First-principles data

Crystal  Case  Method  Remark  Result
gas-phase reaction GeH(NMe2)3 → Ge(NMe2)3 + H  -  a collision-limit estimate on CCSD(T)//PBE0-D3(BJ)  not checked against measurements  common logarithm of an upper bound on the high-pressure-limit rate constant in s⁻¹ at 200 °C -20.9; common logarithm of an upper bound on the high-pressure-limit rate constant in s⁻¹ at 300 °C -14.3; common logarithm of an upper bound on the high-pressure-limit rate constant in s⁻¹ at 400 °C -9.7
the gas-phase reaction [AlH2(SMe)]2 → 2 AlH2(SMe)  -  a collision-limit estimate on CCSD(T)//PBE0-D3(BJ)  not checked against measurements  common logarithm of an upper bound on the high-pressure-limit rate constant in s⁻¹ at 200 °C -0.5; common logarithm of an upper bound on the high-pressure-limit rate constant in s⁻¹ at 300 °C 3.0; common logarithm of an upper bound on the high-pressure-limit rate constant in s⁻¹ at 400 °C 5.4
the gas-phase reaction InMe2(OiPr) → InMe(OiPr) + Me  -  a collision-limit estimate on PBE0-D3(BJ)  not checked against measurements  common logarithm of an upper bound on the high-pressure-limit rate constant in s⁻¹ at 200 °C -9.7; common logarithm of an upper bound on the high-pressure-limit rate constant in s⁻¹ at 300 °C -4.9; common logarithm of an upper bound on the high-pressure-limit rate constant in s⁻¹ at 400 °C -1.6
gas-phase reaction Ti(MeCp)(NMe2)3 → Ti(MeCp)(NMe2)2 + NMe2  -  a collision-limit estimate on ωB97M(2)//PBE0-D3(BJ)  not checked against measurements  common logarithm of an upper bound on the high-pressure-limit rate constant in s⁻¹ at 200 °C -11.9; common logarithm of an upper bound on the high-pressure-limit rate constant in s⁻¹ at 300 °C -6.3; common logarithm of an upper bound on the high-pressure-limit rate constant in s⁻¹ at 400 °C -2.4
gas-phase reaction [SnH2]2 → 2 SnH2  -  a collision-limit estimate on ωB97M(2)//PBE0-D3(BJ)  not checked against measurements  common logarithm of an upper bound on the high-pressure-limit rate constant in s⁻¹ at 200 °C 0.1; common logarithm of an upper bound on the high-pressure-limit rate constant in s⁻¹ at 300 °C 3.0; common logarithm of an upper bound on the high-pressure-limit rate constant in s⁻¹ at 400 °C 5.0
gas-phase reaction [Al(OSiMe3)3]2 → 2 Al(OSiMe3)3  -  a collision-limit estimate on ωB97M-V//PBE0-D3(BJ)  not checked against measurements  common logarithm of an upper bound on the high-pressure-limit rate constant in s⁻¹ at 200 °C -11.1; common logarithm of an upper bound on the high-pressure-limit rate constant in s⁻¹ at 300 °C -5.3; common logarithm of an upper bound on the high-pressure-limit rate constant in s⁻¹ at 400 °C -1.3
gas-phase reaction PdMe2(PMe3)2 → PdMe2(PMe3) + PMe3  -  a collision-limit estimate on r2SCAN-D4//PBE0-D3(BJ)  not checked against measurements  common logarithm of an upper bound on the high-pressure-limit rate constant in s⁻¹ at 200 °C 4.3; common logarithm of an upper bound on the high-pressure-limit rate constant in s⁻¹ at 300 °C 7.0; common logarithm of an upper bound on the high-pressure-limit rate constant in s⁻¹ at 400 °C 8.9
gas-phase reaction P(nPr)Cl2 → PCl2 + nPr  -  a collision-limit estimate on PBE0-D3(BJ)  not checked against measurements  common logarithm of an upper bound on the high-pressure-limit rate constant in s⁻¹ at 200 °C -10.7; common logarithm of an upper bound on the high-pressure-limit rate constant in s⁻¹ at 300 °C -5.4; common logarithm of an upper bound on the high-pressure-limit rate constant in s⁻¹ at 400 °C -1.6
gas-phase reaction Ir(MeCp)(chd) → Ir(chd) + MeCp  chd: 1,3-cyclohexadiene  a collision-limit estimate on ωB97M(2)//PBE0-D3(BJ)  not checked against measurements  common logarithm of an upper bound on the high-pressure-limit rate constant in s⁻¹ at 200 °C -40.2; common logarithm of an upper bound on the high-pressure-limit rate constant in s⁻¹ at 300 °C -29.5; common logarithm of an upper bound on the high-pressure-limit rate constant in s⁻¹ at 400 °C -22.0
gas-phase reaction ZnMe(OSiH3) → Zn(OSiH3) + Me  -  a collision-limit estimate on CCSD(T)//PBE0-D3(BJ)  not checked against measurements  common logarithm of an upper bound on the high-pressure-limit rate constant in s⁻¹ at 200 °C -18.9; common logarithm of an upper bound on the high-pressure-limit rate constant in s⁻¹ at 300 °C -12.5; common logarithm of an upper bound on the high-pressure-limit rate constant in s⁻¹ at 400 °C -8.0
gas-phase reaction PEt → P + Et  -  a collision-limit estimate on ωB97M-V//PBE0-D3(BJ)  not checked against measurements  common logarithm of an upper bound on the high-pressure-limit rate constant in s⁻¹ at 200 °C -12.0; common logarithm of an upper bound on the high-pressure-limit rate constant in s⁻¹ at 300 °C -7.0; common logarithm of an upper bound on the high-pressure-limit rate constant in s⁻¹ at 400 °C -3.4
gas-phase reaction GeH3(NCO) → GeH3 + NCO  -  a collision-limit estimate on r2SCAN-D4//PBE0-D3(BJ)  not checked against measurements  common logarithm of an upper bound on the high-pressure-limit rate constant in s⁻¹ at 200 °C -25.4; common logarithm of an upper bound on the high-pressure-limit rate constant in s⁻¹ at 300 °C -17.9; common logarithm of an upper bound on the high-pressure-limit rate constant in s⁻¹ at 400 °C -12.6
gas-phase reaction AsCl2(NEtMe) → AsCl2 + NEtMe  -  a collision-limit estimate on r2SCAN-D4//PBE0-D3(BJ)  not checked against measurements  common logarithm of an upper bound on the high-pressure-limit rate constant in s⁻¹ at 200 °C -5.2; common logarithm of an upper bound on the high-pressure-limit rate constant in s⁻¹ at 300 °C -0.9; common logarithm of an upper bound on the high-pressure-limit rate constant in s⁻¹ at 400 °C 2.1
gas-phase reaction CrO2Br2 → CrO2Br + Br  -  a collision-limit estimate on CCSD(T)//PBE0-D3(BJ)  not checked against measurements; the program warned about an electronic state; a large T1 diagnostic  common logarithm of an upper bound on the high-pressure-limit rate constant in s⁻¹ at 200 °C -9.0; common logarithm of an upper bound on the high-pressure-limit rate constant in s⁻¹ at 300 °C -4.5; common logarithm of an upper bound on the high-pressure-limit rate constant in s⁻¹ at 400 °C -1.3
the gas-phase reaction Ti(OMe)3(SMe) → Ti(OMe)3 + SMe  -  a collision-limit estimate on ωB97M-V//PBE0-D3(BJ)  not checked against measurements  common logarithm of an upper bound on the high-pressure-limit rate constant in s⁻¹ at 200 °C -9.0; common logarithm of an upper bound on the high-pressure-limit rate constant in s⁻¹ at 300 °C -3.9; common logarithm of an upper bound on the high-pressure-limit rate constant in s⁻¹ at 400 °C -0.3
the gas-phase reaction V(NtBu)(NMe2)3 → V(NtBu)(NMe2)2 + NMe2  -  a collision-limit estimate on r2SCAN-D4//PBE0-D3(BJ)  not checked against measurements  common logarithm of an upper bound on the high-pressure-limit rate constant in s⁻¹ at 200 °C -11.0; common logarithm of an upper bound on the high-pressure-limit rate constant in s⁻¹ at 300 °C -5.5; common logarithm of an upper bound on the high-pressure-limit rate constant in s⁻¹ at 400 °C -1.7
gas-phase reaction CoCl2(PMe3) → CoCl2 + PMe3  -  a collision-limit estimate on ωB97M(2)//PBE0-D3(BJ)  not checked against measurements; a ground state's spin is unsure  common logarithm of an upper bound on the high-pressure-limit rate constant in s⁻¹ at 200 °C 2.8; common logarithm of an upper bound on the high-pressure-limit rate constant in s⁻¹ at 300 °C 5.2; common logarithm of an upper bound on the high-pressure-limit rate constant in s⁻¹ at 400 °C 7.0
gas-phase reaction Cu(nacnac)(OH2) → Cu(nacnac) + H2O  nacnac: N,N'-dimethyl-2,4-pentanediiminato  a collision-limit estimate on PBE0-D3(BJ)  not checked against measurements  common logarithm of an upper bound on the high-pressure-limit rate constant in s⁻¹ at 200 °C 12.9
gas-phase reaction BCl2(NEt2) → BCl(NEt2) + Cl  -  a collision-limit estimate on ωB97M-V//PBE0-D3(BJ)  not checked against measurements  common logarithm of an upper bound on the high-pressure-limit rate constant in s⁻¹ at 200 °C -38.9; common logarithm of an upper bound on the high-pressure-limit rate constant in s⁻¹ at 300 °C -29.0; common logarithm of an upper bound on the high-pressure-limit rate constant in s⁻¹ at 400 °C -22.1
gas-phase reaction CoEt(CO)4 → CoEt(CO)3 + CO  -  a collision-limit estimate on PBE0-D3(BJ)  not checked against measurements  common logarithm of an upper bound on the high-pressure-limit rate constant in s⁻¹ at 200 °C 6.6; common logarithm of an upper bound on the high-pressure-limit rate constant in s⁻¹ at 300 °C 8.5; common logarithm of an upper bound on the high-pressure-limit rate constant in s⁻¹ at 400 °C 9.8
gas-phase reaction GaCl(OH)2 → Ga(OH)2 + Cl  -  a collision-limit estimate on CCSD(T)//PBE0-D3(BJ)  not checked against measurements  common logarithm of an upper bound on the high-pressure-limit rate constant in s⁻¹ at 200 °C -29.3; common logarithm of an upper bound on the high-pressure-limit rate constant in s⁻¹ at 300 °C -21.2; common logarithm of an upper bound on the high-pressure-limit rate constant in s⁻¹ at 400 °C -15.6
gas-phase reaction MoF5(NEt2) → MoF5 + NEt2  -  a collision-limit estimate on ωB97M(2)//PBE0-D3(BJ)  not checked against measurements  common logarithm of an upper bound on the high-pressure-limit rate constant in s⁻¹ at 200 °C -3.8; common logarithm of an upper bound on the high-pressure-limit rate constant in s⁻¹ at 300 °C 0.4; common logarithm of an upper bound on the high-pressure-limit rate constant in s⁻¹ at 400 °C 3.3
gas-phase reaction Zr(vinyl)(NMe2)3 → Zr(NMe2)3 + vinyl  -  a collision-limit estimate on ωB97M-V//PBE0-D3(BJ)  not checked against measurements  common logarithm of an upper bound on the high-pressure-limit rate constant in s⁻¹ at 200 °C -20.1; common logarithm of an upper bound on the high-pressure-limit rate constant in s⁻¹ at 300 °C -13.3; common logarithm of an upper bound on the high-pressure-limit rate constant in s⁻¹ at 400 °C -8.6
gas-phase reaction MgCp(SH) → MgCp + SH  -  a collision-limit estimate on CCSD(T)//PBE0-D3(BJ)  not checked against measurements  common logarithm of an upper bound on the high-pressure-limit rate constant in s⁻¹ at 200 °C -22.9; common logarithm of an upper bound on the high-pressure-limit rate constant in s⁻¹ at 300 °C -16.0; common logarithm of an upper bound on the high-pressure-limit rate constant in s⁻¹ at 400 °C -11.2